1. AlBiFe2O6 (R3), +0.75% uniaxial strain along [0001]: SCAN effective mass of electrons 1.74 m_e
2. CuInClBr (Amm2, no. 38): TPSS effective mass of electrons 0.36 m_e
3. Li$_{2}$GeMoO$_{6}$ (R$\bar{3}$, no. 148): r2SCAN (remark: doubtful) effective mass of electrons 1.63 m_e
4. RbFeBr$_{4}$ (P4/mmm, no. 123): PBEsol (remark: doubtful: the gap is so narrow that the bands may be inverted) effective mass of electrons 2.11 m_e
5. W$_{2}$MoO$_{9}$ (P$\bar{3}$m1, no. 164): PBE (remark: doubtful: the gap is so narrow that the bands may be inverted) effective mass of electrons 0.21 m_e
6. rocksalt lithium chloride (Fm$\bar{3}$m, no. 225): PBE+D2 effective mass of electrons 0.47 m_e
7. BaCaTi$_{2}$O$_{6}$ (Amm2, no. 38), -1.5% biaxial strain in the (001) plane, other dimensions held: LDA effective mass of electrons 0.60 m_e
8. Cs2HfS3 (P21/m): PBEsol effective mass of electrons 0.70 m_e